DFT results

| Formula | Space group | Functional | Result |
|---|---|---|---|
| TlH2Cl3 | C2/c | DFT-r2SCAN | formation energy per atom -0.8 eV per atom |
| trigonal Zr2N2Se | P-3m1 | DFT-r2SCAN | G 83.6 GPa; E-modulus 213 GPa; transverse contraction ratio 0.28; crystallographic density Dx 6.26 g/cm^3; K 158 GPa; universal anisotropy index A^U 0.23 |
| Fe3InGe2 | P6/mmm | DFT-r2SCAN | Im ε_inter at ħω = 0.5 eV 49; Im ε_inter at ħω = 0.75 eV 37; Im ε_inter at ħω = 1 eV 27; Im ε_inter at ħω = 1.25 eV 29; Im ε_inter at ħω = 1.5 eV 27; Im ε_inter at ħω = 2 eV 25 |
| monoclinic Y6ZnSe3S2 | C2/m | DFT-r2SCAN | R(450 nm) 28 %; R(550 nm) 37 %; R(633 nm) 43 %; R(650 nm) 44 % |
| tetragonal TiIr5Ga4 | P4/mmm | DFT-r2SCAN | ρλ product along the least favorable axis 151 ×10⁻¹⁶ Ω m² |
| triclinic C12H8Cl2FeO4S8 | P-1 | r²SCAN+rVV10 | hole effective mass at 9° from the a axis 0.32 mₑ; hole mass mh at 19° off the b-axis 1.4 mₑ; hole effective mass perpendicular to the ab plane 14 mₑ |
| monoclinic NaLiHfO3 | C2/c | r²SCAN + spin-orbit coupling | VB spin splitting 0.00 meV; spin-splitting parameter α of the valence band 0.00 eV Å; spin splitting of the conduction band 0.00 meV; k-linear conduction-band spin-splitting coefficient 0.00 eV Å |
| tetragonal SrGa2Al2 | P4/nmm | DFT-r2SCAN | density of electronic states at εF 0.19 per eV per atom |
| tetragonal Mg2Ru2SnGe | P4mm | DFT-r2SCAN | Ru-site Vzz 5.24 ×10²¹ V/m²; EFG asymmetry parameter η at the Ru site 0.00; Ru quadrupolar coupling constant CQ (absolute value) 58.3 MHz; highest pure quadrupole resonance frequency of ruthenium 17.5 MHz; Sn-site Vzz -8.58 ×10²¹ V/m²; EFG asymmetry parameter η at the Sn site 0.00 |
| monoclinic FePd6Pt3 | P2_1/m | DFT-r2SCAN | ρλ product along the least favorable axis 13.8 ×10⁻¹⁶ Ω m²; degree of transport spin polarisation 45 % |
| monoclinic CaV3O8 | C2/m | r²SCAN+U | formation energy per atom -2.6 eV per atom |
| trigonal Gd2PuO6 | P-3m1 | DFT-r2SCAN | hull distance 16 meV/atom; E_coh per atom 6.48 eV per atom; crystallographic density Dx 9.25 g/cm^3; ΔHf (incl. SOC) -3.378 eV per atom |
| monoclinic Rb2NpSnTe4 | P2/m | r²SCAN+rVV10 shifted to the HSE06 gap | refractive index (589 nm, nearly ⊥ ab plane) 2.85; index of refraction at 589 nm along a principal axis tilted 4° from a 3.40; refractive index at 589 nm for light polarized along b 3.64 |
| orthorhombic Ba2AgGa3 | Fmmm | DFT-r2SCAN | per-atom electron population of the occupied Ba(5p) states 6.0; EF-referenced center of mass of the occupied Ba 5p partial DOS -13.81 eV; per-atom electron population of the occupied Ag(4d) states 9.8; EF-referenced center of mass of the occupied Ag 4d partial DOS -4.91 eV; per-atom electron population of the occupied Ga(4s) states 1.3; EF-referenced center of mass of the occupied Ga 4s partial DOS -6.12 eV |
| rhombohedral Ti2NbNi2Zn2 | R-3m | DFT-r2SCAN | R(450 nm) 52 %; R(550 nm) 52 %; R(633 nm) 51 %; R(650 nm) 51 % |
| monoclinic Sc2OI3 | C2/m | DFT-HSE06 | calculated bandgap 0.8 eV |